Mn at the Σ5 (001) twist GB in fcc Rh (substituted for the most compressed Rh atom, one solute atom per 0.72 nm² of grain boundary) was studied in r2SCAN meta-GGA (remark: this method missed its lab check), where its solute segregation energy, referenced to a substitutional site in bulk Rh (negative values favour segregation) equals -0.04 eV.